With r2SCAN+rVV10, we obtain for C19H15BrO3 in P-1 an EFG tensor eigenvalue Vzz for Br of 75.0 ×10²¹ V/m², a bromine electric field gradient (EFG) asymmetry parameter of 0.10, a magnitude of CQ(Br) of 560 MHz and a highest nuclear quadrupole resonance frequency of bromine of 280 MHz.

Calculations on Nb6VFe in I4/mmm with r²SCAN yield an EFG tensor eigenvalue Vzz for V of -3.13 ×10²¹ V/m², a vanadium electric field gradient (EFG) asymmetry parameter of 0.22, a magnitude of CQ(V) of 3.93 MHz, a highest nuclear quadrupole resonance frequency of vanadium of 0.839 MHz, an EFG tensor eigenvalue Vzz for Fe of -0.90 ×10²¹ V/m² and an iron electric field gradient (EFG) asymmetry parameter of 0.22.

Calculations on Ca2NiAl4Ge2 in I4/mmm with r²SCAN yield an EFG tensor eigenvalue Vzz for Ca of 0.99 ×10²¹ V/m², a calcium electric field gradient (EFG) asymmetry parameter of 0.00, a magnitude of CQ(Ca) of 0.976 MHz, a highest nuclear quadrupole resonance frequency of calcium of 0.209 MHz, an EFG tensor eigenvalue Vzz for Ni of -0.03 ×10²¹ V/m² and an EFG tensor eigenvalue Vzz for Al of 3.09 ×10²¹ V/m².

With r2SCAN+rVV10, we obtain for ordered La2AsTe0.5S0.5 in Imma an EFG tensor eigenvalue Vzz for Te of 2.11 ×10²¹ V/m², a tellurium electric field gradient (EFG) asymmetry parameter of 0.75, an EFG tensor eigenvalue Vzz for S of 0.48 ×10²¹ V/m², a sulfur electric field gradient (EFG) asymmetry parameter of 0.56, a magnitude of CQ(S) of 0.810 MHz and a highest nuclear quadrupole resonance frequency of sulfur of 0.425 MHz.

With r²SCAN, we obtain for ordered LaPd2As0.5P1.5 in P-4m2 an EFG tensor eigenvalue Vzz for La of -0.92 ×10²¹ V/m², a lanthanum electric field gradient (EFG) asymmetry parameter of 0.13, a magnitude of CQ(La) of 4.60 MHz, a highest nuclear quadrupole resonance frequency of lanthanum of 0.983 MHz, an EFG tensor eigenvalue Vzz for As of -11.8 ×10²¹ V/m² and an arsenic electric field gradient (EFG) asymmetry parameter of 0.00.

With r2SCAN+U+rVV10, we obtain for Tl2CaMnBr6 in R-3 an EFG tensor eigenvalue Vzz for Mn of 0.40 ×10²¹ V/m², a manganese electric field gradient (EFG) asymmetry parameter of 0.00, a magnitude of CQ(Mn) of 3.15 MHz, a highest nuclear quadrupole resonance frequency of manganese of 0.946 MHz, an EFG tensor eigenvalue Vzz for Br of 12.1 ×10²¹ V/m² and a bromine electric field gradient (EFG) asymmetry parameter of 0.07.

Calculations on Nb6AlSb in Pm-3 with r²SCAN yield an EFG tensor eigenvalue Vzz for Nb of 8.82 ×10²¹ V/m², a niobium electric field gradient (EFG) asymmetry parameter of 0.86, a magnitude of CQ(Nb) of 68.2 MHz, a highest nuclear quadrupole resonance frequency of niobium of 10.7 MHz, an EFG tensor eigenvalue Vzz for Al of 0.00 ×10²¹ V/m² and an EFG tensor eigenvalue Vzz for Sb of 0.00 ×10²¹ V/m².

Calculations on LiMnAs2O7 in P1 with r2SCAN+U yield an EFG tensor eigenvalue Vzz for Li of -0.083 ×10²¹ V/m², a lithium electric field gradient (EFG) asymmetry parameter of 0.45, a magnitude of CQ(Li) of 0.080 MHz, a highest nuclear quadrupole resonance frequency of lithium of 0.041 MHz, an EFG tensor eigenvalue Vzz for Mn of -5.47 ×10²¹ V/m² and a manganese electric field gradient (EFG) asymmetry parameter of 0.06.

With r²SCAN, we obtain for Hf3Mn2Fe7 in R-3m an EFG tensor eigenvalue Vzz for Mn of -5.20 ×10²¹ V/m², a manganese electric field gradient (EFG) asymmetry parameter of 0.00, a magnitude of CQ(Mn) of 41.5 MHz and a highest nuclear quadrupole resonance frequency of manganese of 12.4 MHz.

With r²SCAN, we obtain for Re3N in P-6m2 an EFG tensor eigenvalue Vzz for N of 1.32 ×10²¹ V/m², a nitrogen electric field gradient (EFG) asymmetry parameter of 0.00, a magnitude of CQ(N) of 0.652 MHz and a highest nuclear quadrupole resonance frequency of nitrogen of 0.489 MHz.

Calculations on Rb2BiPaO6 in Fm-3m with r²SCAN yield an EFG tensor eigenvalue Vzz for Rb of 0.00 ×10²¹ V/m², an EFG tensor eigenvalue Vzz for Bi of 0.00 ×10²¹ V/m², an EFG tensor eigenvalue Vzz for Pa of 0.00 ×10²¹ V/m², an EFG tensor eigenvalue Vzz for O of 10.1 ×10²¹ V/m², an oxygen electric field gradient (EFG) asymmetry parameter of 0.00 and a magnitude of CQ(O) of 6.25 MHz.

With r²SCAN, we obtain for Li2CoGeS4 in Pc an EFG tensor eigenvalue Vzz for Co of -1.52 ×10²¹ V/m², a cobalt electric field gradient (EFG) asymmetry parameter of 0.67, a magnitude of CQ(Co) of 15.5 MHz, a highest nuclear quadrupole resonance frequency of cobalt of 3.16 MHz, an EFG tensor eigenvalue Vzz for Ge of 0.46 ×10²¹ V/m² and a germanium electric field gradient (EFG) asymmetry parameter of 0.75.

Calculations on CsRbSiTeS2 in C2/m with r2SCAN+rVV10 yield an EFG tensor eigenvalue Vzz for Cs of 2.56 ×10²¹ V/m², a cesium electric field gradient (EFG) asymmetry parameter of 0.17, a magnitude of CQ(Cs) of 0.212 MHz, a highest nuclear quadrupole resonance frequency of cesium of 0.045 MHz, an EFG tensor eigenvalue Vzz for Rb of 3.90 ×10²¹ V/m² and a rubidium electric field gradient (EFG) asymmetry parameter of 0.67.

With r2SCAN+U, we obtain for BaLaCuCoO5 in P4mm an EFG tensor eigenvalue Vzz for Ba of 3.71 ×10²¹ V/m², a barium electric field gradient (EFG) asymmetry parameter of 0.00, a magnitude of CQ(Ba) of 21.2 MHz, a highest nuclear quadrupole resonance frequency of barium of 10.6 MHz, an EFG tensor eigenvalue Vzz for La of -10.6 ×10²¹ V/m² and a lanthanum electric field gradient (EFG) asymmetry parameter of 0.00.

Calculations on Mn3Ni9Ga3Al in Pm-3m with r²SCAN yield an EFG tensor eigenvalue Vzz for Mn of -0.55 ×10²¹ V/m², a manganese electric field gradient (EFG) asymmetry parameter of 0.00, a magnitude of CQ(Mn) of 4.39 MHz, a highest nuclear quadrupole resonance frequency of manganese of 1.32 MHz, an EFG tensor eigenvalue Vzz for Ga of 0.32 ×10²¹ V/m² and a gallium electric field gradient (EFG) asymmetry parameter of 0.00.

With r2SCAN+rVV10, we obtain for TlCuPuSe3 in Cmcm an EFG tensor eigenvalue Vzz for Tl of 3.19 ×10²¹ V/m², a thallium electric field gradient (EFG) asymmetry parameter of 0.11, an EFG tensor eigenvalue Vzz for Cu of -0.49 ×10²¹ V/m², a copper electric field gradient (EFG) asymmetry parameter of 0.95, a magnitude of CQ(Cu) of 2.60 MHz and a highest nuclear quadrupole resonance frequency of copper of 1.48 MHz.

With r²SCAN, we obtain for heidornite (Na2Ca3B5O8(SO4)2(OH)2Cl) an EFG tensor eigenvalue Vzz for Na of 0.68 ×10²¹ V/m², a sodium electric field gradient (EFG) asymmetry parameter of 0.79, a magnitude of CQ(Na) of 1.72 MHz, a highest nuclear quadrupole resonance frequency of sodium of 0.942 MHz, an EFG tensor eigenvalue Vzz for H of 3.95 ×10²¹ V/m² and a hydrogen electric field gradient (EFG) asymmetry parameter of 0.08.

Calculations on La2PdAu2 in C2/m with r²SCAN yield an EFG tensor eigenvalue Vzz for Pd of -13.0 ×10²¹ V/m², a palladium electric field gradient (EFG) asymmetry parameter of 0.70, a magnitude of CQ(Pd) of 207 MHz and a highest nuclear quadrupole resonance frequency of palladium of 57.4 MHz.

Calculations on La4PtTe2S in P2/m with r2SCAN+rVV10 yield an EFG tensor eigenvalue Vzz for S of 0.67 ×10²¹ V/m², a sulfur electric field gradient (EFG) asymmetry parameter of 0.42, a magnitude of CQ(S) of 1.12 MHz and a highest nuclear quadrupole resonance frequency of sulfur of 0.578 MHz.

With r²SCAN, we obtain for Cr6FeRh5 in Immm an EFG tensor eigenvalue Vzz for Fe of 2.47 ×10²¹ V/m² and an iron electric field gradient (EFG) asymmetry parameter of 0.38.

With r2SCAN+rVV10, we obtain for Rb5NbS4Cl2 in Amm2 an EFG tensor eigenvalue Vzz for Nb of 1.33 ×10²¹ V/m², a niobium electric field gradient (EFG) asymmetry parameter of 0.98, a magnitude of CQ(Nb) of 10.3 MHz, a highest nuclear quadrupole resonance frequency of niobium of 1.57 MHz, an EFG tensor eigenvalue Vzz for Cl of -1.77 ×10²¹ V/m² and a chlorine electric field gradient (EFG) asymmetry parameter of 0.03.

With r²SCAN, we obtain for Na2BePH in P21/m an EFG tensor eigenvalue Vzz for H of 0.85 ×10²¹ V/m², a hydrogen electric field gradient (EFG) asymmetry parameter of 0.09, a magnitude of CQ(H) of 0.059 MHz and a highest nuclear quadrupole resonance frequency of hydrogen of 0.046 MHz.

With r²SCAN, we obtain for BaHAsO4·H2O in Pbca an EFG tensor eigenvalue Vzz for Ba of 8.45 ×10²¹ V/m², a barium electric field gradient (EFG) asymmetry parameter of 0.56, a magnitude of CQ(Ba) of 48.2 MHz, a highest nuclear quadrupole resonance frequency of barium of 25.3 MHz, an EFG tensor eigenvalue Vzz for As of 10.3 ×10²¹ V/m² and an arsenic electric field gradient (EFG) asymmetry parameter of 0.08.

With r²SCAN, we obtain for ScNbGa in P4/nmm an EFG tensor eigenvalue Vzz for Sc of -1.88 ×10²¹ V/m², a scandium electric field gradient (EFG) asymmetry parameter of 0.00, a magnitude of CQ(Sc) of 10.0 MHz, a highest nuclear quadrupole resonance frequency of scandium of 2.14 MHz, an EFG tensor eigenvalue Vzz for Nb of -3.12 ×10²¹ V/m² and a niobium electric field gradient (EFG) asymmetry parameter of 0.00.